Compound, Symmetry, Method, Remark, ΔHf [eV per atom]
LiRhAl2, Fm-3m, WC, -, -0.7
NaLiNi2O3, P212121, PBE+U, -, -1.4
Hf2CoPt2Si4, Imm2, PBEsol, doubtful: it includes the strain energy of another functional's geometry, -0.5
SrMn9Ge2, I41/amd, PBE, -, 0.2